## HfCl4 adsorbed on chlorinated α-Al2O3(0001), with 5.1 terminal Cl and 5.1 bridging OH per nm², coverage 0.73 × 10¹⁴ cm⁻², molecular state
RPBE-D3//r²SCAN+rVV10 results
remark: not checked against measurements
ΔE_ads (negative means binding): -0.07 eV

## gaseous ZnMeBr⁺, doublet, cation of: bromo(methyl)zinc
ωB97X-D3(BJ) results
ZPE: 0.917 eV
lowest harmonic vibrational wavenumber: 46 1/cm
largest harmonic wavenumber: 3222 1/cm

## hexafluoroacetylacetone (enol) adsorbed on Si(100)-(2×1), with one Cl on each dimer atom, coverage 0.85 per nm², intact
r²SCAN+rVV10 results
total Bader charge summed over the adsorbate atoms, net of nuclear charge: -0.01 e
ΔE_vac on adsorption: -0.07 eV

## gas-phase reaction PtO2 → PtO + O
ωB97M(2)//PBE0-D3(BJ) results
remark: not checked against measurements
298 K enthalpy of reaction: 508.3 kJ mol⁻¹